transition-state theory on rev-vdW-DF2//r²SCAN+rVV10 run on bare Cu(111) slab, reaction CoCp2 → Co(C5H5)* + C5H5* (CoCp2 = bis(cyclopentadienyl)cobalt) at a full inhibitor layer of acetylacetone (enol) (bound by Hacac → C5H7O2* + ½ H2; 2.7 per nm²), 1.48 nm² supercell, gas pressure 10 Pa (remark: not checked against measurements; a spectator ligand has slipped on or left its metal; from a constrained structure, not a true saddle; the inhibitors move aside, over an unknown barrier; with estimated vibrations) finished: Arrhenius activation energy of the reaction from the adsorbed state at 250 °C = 1.90 eV, log10[k(250 °C)/s⁻¹] for the adsorbed precursor state reacting = -5.6, log kb (base 10, backward reaction, s⁻¹) at 250 °C = 0.9, log10 of forward reaction events per site per second at 250 °C, disregarding the reverse reaction = -12.6
transition-state theory on rev-vdW-DF2//r²SCAN+rVV10 run on bare Ru(0001) slab, reaction RuCp2 → C10H9Ru* + H* (by C-H scission; RuCp2 = bis(cyclopentadienyl)ruthenium) at a full inhibitor layer of pyridine (bound by pyridine → pyridine*; 2.5 per nm²), less one molecule per cell,, 1.57 nm² supercell, gas pressure 10 Pa (remark: not checked against measurements; from a constrained structure, not a true saddle; with estimated vibrations) finished: Arrhenius activation energy of the reaction from the adsorbed state at 250 °C = 0.14 eV, log10[k(250 °C)/s⁻¹] for the adsorbed precursor state reacting = 11.8, log kb (base 10, backward reaction, s⁻¹) at 250 °C = 7.6, log10 of the reaction probability at 250 °C = 0.0
transition-state theory on r²SCAN+rVV10 run on methylated amorphous SiO2 (a model of SiOCH), with 2.8 Si-CH3 and 1.4 OH per nm², reaction C4H12NSi* + H2O → C4H13NOSi + H* at a full inhibitor layer of bis(dimethylamino)dimethylsilane (bound by SiMe2(NMe2)2 + H* → SiC4H12N* + C2H7N; 0.7 per nm²), 1.45 nm² cell, gas at 10 Pa (remark: this method missed its lab check on layers' densities and losses; one patch of a glass that a learned potential made; the slab may have a lower form) finished: Arrhenius activation energy of the reaction from the adsorbed state at 250 °C = 1.56 eV, log10(ν / s⁻¹) of the reaction out of the adsorbed state at 250 °C = 9.8, log10[k(250 °C)/s⁻¹] for the adsorbed precursor state reacting = -5.2, log kb (base 10, backward reaction, s⁻¹) at 250 °C = -3.0, Arrhenius-form activation energy for release of the gaseous product from the surface at 250 °C = 0.74 eV, log10(ν_des / s⁻¹) of the gaseous product at 250 °C = 18.2
transition-state theory on rev-vdW-DF2//r²SCAN+rVV10 run on bare Mo(110) slab, reaction Ru(EtCp)2 → C14H17Ru* + H* (by C-H scission; Ru(EtCp)2 = bis(ethylcyclopentadienyl)ruthenium) at a full inhibitor layer of butanal (bound by butanal → C4H7O* + ½ H2; 5.9 per nm²), less one molecule per cell,, 1.54 nm² supercell, gas pressure 10 Pa (remark: not checked against measurements; with estimated vibrations) finished: Arrhenius activation energy of the reaction from the adsorbed state at 250 °C = 1.71 eV, log10[k(250 °C)/s⁻¹] for the adsorbed precursor state reacting = -3.6, log kb (base 10, backward reaction, s⁻¹) at 250 °C = 6.0, log10 of the reaction probability at 250 °C = -17.1
transition-state theory on HSE06-D3(BJ)//r²SCAN+rVV10 run on amorphous Si3N4 with 4.3 NH2 and 4.3 NH per nm², reaction [C5H7O2]* + MoCl5 → Cl* + [C5H7O2]MoCl4 at a full inhibitor layer of acetylacetone (enol) (bound by Hacac + NH2* → C5H7O2* + NH3; 3.4 per nm²), 1.16 nm² cell, gas at 10 Pa (remark: not checked against measurements; a higher saddle may lie on the way; from a constrained structure, not a true saddle; its edge-sharing tetrahedra may be unusually reactive; one patch of a glass that a learned potential made; the slab has a lower form; with estimated vibrations) finished: Arrhenius activation energy of the reaction from the adsorbed state at 400 °C = 4.35 eV, log10[k(400 °C)/s⁻¹] for the adsorbed precursor state reacting = -19.4, log kb (base 10, backward reaction, s⁻¹) at 400 °C = -10.2, log10 of the reaction probability at 400 °C = -27.9
transition-state theory on r²SCAN+rVV10 run on clean (100) surface of TiN, reaction [C5H7O2]* + Ru(C6H6)(chd) → [C5H7O2]Ru(C6H6)* + chd (Ru(C6H6)(chd) = (benzene)(1,3-cyclohexadiene)ruthenium) at a full inhibitor layer of acetylacetone (enol) (bound by Hacac → C5H7O2* + ½ H2; 3.4 per nm²), 1.78 nm² supercell, gas pressure 10 Pa (remark: not checked against measurements; from a constrained structure, not a true saddle; its electronic state is in doubt; with estimated vibrations) finished: Arrhenius activation energy of the reaction from the adsorbed state at 250 °C = 5.34 eV, log10(ν / s⁻¹) of the reaction out of the adsorbed state at 250 °C = 13.0, log10[k(250 °C)/s⁻¹] for the adsorbed precursor state reacting = -38.4
transition-state theory on r²SCAN+rVV10 run on amorphous Al2O3 with 7.2 OH per nm², reaction [C6H6N]* + Mo(PhEt)2 → [C6H6N]Mo(PhEt)* + PhEt (Mo(PhEt)2 = bis(ethylbenzene)molybdenum) at a full inhibitor layer of aniline (bound by aniline + OH* → C6H6N* + H2O; 4.5 per nm²), less one molecule per cell,, 1.11 nm² cell, gas at 10 Pa (remark: not checked against measurements; from a constrained structure, not a true saddle; one patch of a glass that a learned potential made; the constraint may raise the top; the slab has a lower form; with estimated vibrations) finished: Arrhenius activation energy of the reaction from the adsorbed state at 250 °C = 3.86 eV, log10(ν / s⁻¹) of the reaction out of the adsorbed state at 250 °C = 12.2, log10[k(250 °C)/s⁻¹] for the adsorbed precursor state reacting = -25.0, log10 of the reaction probability at 250 °C = -36.0
transition-state theory on r²SCAN+rVV10 run on amorphous TiO2 with 4.1 OH per nm², reaction O-H* + TiCl4 → O-TiCl3* + HCl at a full inhibitor layer of butanethiol (bound by BuSH + OH* → C4H9S* + H2O; 2.7 per nm²), less one molecule per cell,, 1.46 nm² cell, gas at 10 Pa (remark: not checked against measurements; a higher saddle may lie on the way; an unconfirmed saddle; one patch of a glass that a learned potential made; with estimated vibrations) finished: Arrhenius activation energy of the reaction from the adsorbed state at 250 °C = 0.90 eV, log10(ν / s⁻¹) of the reaction out of the adsorbed state at 250 °C = 13.1, log10[k(250 °C)/s⁻¹] for the adsorbed precursor state reacting = 4.4, log10 of the reaction probability at 250 °C = 0.0
transition-state theory on rev-vdW-DF2//r²SCAN+rVV10 run on clean C54-TiSi2(001) surface, reaction [C6H5N]H* + Hf(NMe2)4 → [C6H5N]Hf(NMe2)3* + HNMe2 (Hf(NMe2)4 = tetrakis(dimethylamido)hafnium) at a full inhibitor layer of aniline (bound by aniline → C6H6N* + H*; 4.5 per nm²), less one molecule per cell,, 1.57 nm² supercell, gas pressure 10 Pa (remark: not checked against measurements; the slab has a lower form; with estimated vibrations) finished: Arrhenius activation energy of the reaction from the adsorbed state at 250 °C = 1.65 eV, log10[k(250 °C)/s⁻¹] for the adsorbed precursor state reacting = -7.7
transition-state theory on HSE06-D3(BJ)//r²SCAN+rVV10 run on Si0.5Ge0.5(100), with OH on each dimer's Si and H on its Ge, on alternate sides of the row, reaction BuSH → SBu* + H* (by S-H scission, opening one of the surface's Si-Ge bonds; BuSH = butanethiol), 1.22 nm² cell, gas at 10 Pa (remark: r2SCAN+rVV10 missed its lab check on sticking probabilities; one random arrangement of the alloy) finished: Arrhenius activation energy of the reaction from the adsorbed state at 250 °C = 1.24 eV, log10[k(250 °C)/s⁻¹] for the adsorbed precursor state reacting = 0.1, log kb (base 10, backward reaction, s⁻¹) at 250 °C = -0.7, log10 of forward reaction events per site per second at 250 °C, disregarding the reverse reaction = -6.7
transition-state theory on r²SCAN+rVV10 run on bare W(110) slab, reaction HfCp2Cl2 → HfC10H8Cl* + H* + H* + Cl* (in which further bonds part too; HfCp2Cl2 = dichlorobis(cyclopentadienyl)hafnium), 1.13 nm² supercell, gas pressure 10 Pa (remark: this method missed its lab check on sticking probabilities; other bonds change too; the adsorbed molecule has a nearly broken bond; the saddle covers only part of the step; the saddle may be that of another motion; with estimated vibrations) finished: Arrhenius activation energy of the reaction from the adsorbed state at 250 °C = 0.06 eV, log10(ν / s⁻¹) of the reaction out of the adsorbed state at 250 °C = 13.1, log10[k(250 °C)/s⁻¹] for the adsorbed precursor state reacting = 12.6
transition-state theory on ωB97M-V//r²SCAN+rVV10 run on amorphous HfO2 with 6.7 OH per nm², reaction MoOF4 → MoOF3* + F*, 1.19 nm² cell, gas at 10 Pa (remark: r2SCAN+rVV10 missed its lab check on sticking probabilities; a higher saddle may lie on the way; includes a rearrangement of the surface; one patch of a glass that a learned potential made; other bonds change too; the adsorbed molecule has a nearly broken bond) finished: Arrhenius activation energy of the reaction from the adsorbed state at 250 °C = 0.96 eV, log10[k(250 °C)/s⁻¹] for the adsorbed precursor state reacting = 4.6, log10 of forward reaction events per site per second at 250 °C, disregarding the reverse reaction = 4.1